First-principles data

We ran r2SCAN on SnCs (I4<sub>1</sub>/acd, no. 142) and found that its electrons per atom (filled shells, Cs 5p) is 6.0, its band centre from the valence band top (filled shells, Cs 5p) is -9.95 eV, its electrons per atom (filled shells, Sn 5s) is 1.6, its band centre from the valence band top (filled shells, Sn 5s) is -6.03 eV, its electrons per atom (filled shells, Sn 5p) is 3.0 and its band centre from the valence band top (filled shells, Sn 5p) is -1.23 eV. When C16H8F3I3N2 (Pc) is calculated with r²SCAN+rVV10, the electrons per atom (filled shells, I 5p) is 4.8, the band centre from the valence band top (filled shells, I 5p) is -1.74 eV, the electrons per atom (filled shells, F 2p) is 5.1 and the band centre from the valence band top (filled shells, F 2p) is -6.47 eV. When LaGa4 (Imma) is calculated with r2SCAN, the electrons per atom (filled shells, La 5d) is 2.4, the band centre from the Fermi level (filled shells, La 5d) is -2.50 eV, the electrons per atom (filled shells, La 4f) is 0.2, the band centre from the Fermi level (filled shells, La 4f) is -1.54 eV, the electrons per atom (filled shells, Ga 4s) is 1.1 and the band centre from the Fermi level (filled shells, Ga 4s) is -5.87 eV. We ran r2SCAN on NiTaB (Pnma, no. 62) and found that its electrons per atom (filled shells, Ta 5d) is 4.0, its band centre from the Fermi level (filled shells, Ta 5d) is -3.32 eV, its electrons per atom (filled shells, Ni 3d) is 8.7, its band centre from the Fermi level (filled shells, Ni 3d) is -2.83 eV, its electrons per atom (filled shells, B 2p) is 2.8 and its band centre from the Fermi level (filled shells, B 2p) is -3.95 eV.